First-principles data

formula, symmetry, theory, "bulk resistivity × MFP, directional mean [10⁻¹⁶ Ω m²]", ρ0λ within the basal plane [10⁻¹⁶ Ω m²], c-axis resistivity–mean free path product [10⁻¹⁶ Ω m²], νH, longitudinal sound speed in the polycrystalline material [km s⁻¹], S-wave velocity of the polycrystalline material [km s⁻¹]
LaCuSi2, R-3m, DFT (PBEsol), 22.68, 19.81, 31.95, 0.311, 5.235, 2.740
ScHfZnIn, P4mm, DFT (PBEsol), 19.29, 16.20, 31.14, 0.322, 4.116, 2.110
HfTiBS, R3m, DFT (PBEsol), 14.86, 11.47, 36.33, 0.209, 6.279, 3.809
Mo₂IrNi, I4/mmm, DFT (PBEsol), 8.660, 7.138, 15.10, 0.309, 5.942, 3.126
WCu₂Al, P4mm, DFT (PBEsol), 12.14, 10.69, 16.64, 0.322, 5.185, 2.656
ZnVN₂, R3̄m, DFT (PBEsol), 9.387, 6.665, 51.24, 0.348, 7.441, 3.590
ZrHf₂Ru, P4mm, DFT (PBEsol), 9.643, 8.482, 13.28, 0.292, 4.362, 2.362
TiNbNi, I4mm, DFT (PBEsol), 9.817, 9.768, 9.914, 0.387, 5.604, 2.408